First-principles data

formula & space group & case & method & remark & calculated smallest direct gap [eV] & experimental value \\
\hline
K2NiF6 & Fm-3m & - & HSE06 hybrid DFT & - & 4.761 & - \\
Ca3VN3 & Cmcm & (001) surface, 10.0 Å film & HISS & - & 1.613 & - \\
ZrSnO4 (zirconium tin oxide) & #119 & (100)-oriented surface, 5.9 Å thick & HISS+SOC & - & 4.981 & - \\
AgCl & R3m & (11-20) surface, 6.3 Å film & HSE06 hybrid DFT & - & 3.296 & bulk AgCl (Fm-3m): smallest direct gap 5.15 eV (single crystal, direct transition at zone centre) \\
GaAl3P3As & - & (11-20)-oriented film, film thickness ~10 Å, plane indexed on the ordered lattice & HISS+SOC & - & 2.743 & - \\
LiBeAs (lithium beryllium arsenide) & #186 & (11-20)-oriented surface, 7.7 Å thick & HISS & - & 2.028 & - \\
Ca2Cu2AsSb & P-6m2 & (11-20) surface, 6.4 Å film & HSE06 hybrid DFT & - & 1.044 & - \\
Mg3Hf2TiN6 (magnesium hafnium titanium nitride) & - & (100)-oriented film, ≈13-Å-thick layer with the outermost Mg substituted by Zn, indices in the ordered crystal's lattice basis & HSE06 hybrid DFT & - & 2.094 & - \\
SnSi3 & Pmmn & (100) surface, 12.1 Å film, hydrogen-capped & r2SCAN meta-GGA & - & 1.272 & - \\
Rb2PdO2 (rubidium palladium oxide) & #36 & (010)-oriented surface, 16.8 Å thick & HSE06 hybrid DFT & - & 1.312 & - \\
InGaSeTe & #156 & 2D form, 2L & TASK & - & 1.139 & - \\
HfO2 & P42/nmc & (100) surface, 8.9 Å film & PBE0@PBE & doubtful: the cell's symmetry or starting geometry may have kept it from a lower structure & 5.697 & bulk HfO2 (phase not stated): smallest direct gap 5.9 eV \\
FePSe & #14 & - & DFT (PBEsol) & - & 0.618 & - \\
Cd2ZnS2Te & #44 & (010)-oriented surface, 4.2 Å thick & HSE06 hybrid DFT & - & 2.164 & - \\
Sc2Ge2Se5 & Cm & - & r²SCAN+SOC & - & 1.526 & - \\
stannite Cu2CdGeS4 & - & (100)-oriented surface, 13.6 Å thick & DFT-LDA & - & 0.682 & bulk Cu2CdGeS4 (orthorhombic, Pmn21): band gap 2.05 eV \\